* hydroxylated (0001) surface of wurtzite ZnO with 5.6 bridging OH groups per nm², surface Zn atom (bonded to 3 O, and to N of the adsorbate; 1.1 Å below the adsorbate-free surface's top heavy atom) beside the adsorbed product of the step O-H* + Zr(NMe2)4 → O-Zr(NMe2)3* + HNMe2, surface coverage 0.92 nm⁻²: r2SCAN ΔSCF on r2SCAN+rVV10 geometries (remark: its lab check passed, but had no case like this; the slab has an unscreened polarization field; the product may have lower forms) ΔBE_final(Zn 2p3/2) vs. substrate peak -0.04 eV